Simulation summary

At the PBEsol level, As substituting for Ge (site 1 of 2) in Si2CGe in Cm (12.5% As) shows a unit-cell parameter a of 11.37 angstrom, a cell parameter along the b axis of 3.424 angstrom, a unit-cell parameter c of 6.208 angstrom, an average distance from the dopant site to its 4 nearest neighbors of 2.381 angstrom and a ΔV/V (per-atom volumes) of -0.097 %. According to PBEsol, Si substituting for Al (next to 10 Al and 2 Ni) in NiAl3 in Cmmm (1 in 24) has a unit-cell parameter a of 5.198 angstrom, a cell parameter along the b axis of 7.507 angstrom, a unit-cell parameter c of 2.830 angstrom, an average distance from the dopant site to its 12 nearest neighbors of 2.679 angstrom and a ΔV/V (per-atom volumes) of -0.628 %. According to PBE, the point defect O_N (next to 3 Nb and 3 V) in TaNbVN3 in P3m1, No. 156 (16.7% O-doped) has a unit-cell parameter a of 2.904 angstrom, a unit-cell parameter c of 8.507 angstrom, an average distance from the dopant site to its 6 nearest neighbors of 2.239 angstrom and a ΔV/V (per-atom volumes) of 1.107 %. According to PBEsol, the point defect Br_S (site 1 of 3) in Rb2GeS3 in C2/m, No. 12 (16.7% Br-doped) has a unit-cell parameter a of 13.72 angstrom, a cell parameter along the b axis of 6.822 angstrom, a unit-cell parameter c of 10.06 angstrom, an avg. dopant–NN distance of 2.903 angstrom and a ΔV/V (per-atom volumes) of 4.651 %. According to PBEsol, HgTe in P3_221, No. 154 has a unit-cell parameter a of 4.512 angstrom, a unit-cell parameter c of 10.16 angstrom, a ρ_calc of 9.124 g/cm³, a mean nearest-neighbour distance of 2.745 angstrom and a shortest interatomic distance of 2.745 angstrom. Experimentally, HgTe (zincblende, F-43m) has a density of 8.12 g/cm³ (calculated from unit cell). According to PBE, In substituting for Mg in MgMnTe2 in P-4m2 (1 in 8) has a unit-cell parameter a of 4.540 angstrom, a unit-cell parameter c of 6.399 angstrom, an average distance from the dopant site to its 4 nearest neighbors of 2.968 angstrom and a ΔV/V (per-atom volumes) of 0.960 %. According to PBE+D3(BJ), Bi substituting for Te (next to 3 Ta) in ScTaSe2Te2 in P3m1 (25% Bi) has a unit-cell parameter a of 3.511 angstrom, a unit-cell parameter c of 13.78 angstrom, an average distance from the dopant site to its 3 nearest neighbors of 3.108 angstrom and a ΔV/V (per-atom volumes) of -1.148 %. According to PBEsol, Hf substituting for Zr in ZrTaAlC in P-6m2 (25% Hf) has a unit-cell parameter a of 3.153 angstrom, a unit-cell parameter c of 14.21 angstrom, an average distance from the dopant site to its 3 nearest neighbors of 2.233 angstrom and a ΔV/V (per-atom volumes) of -0.567 %.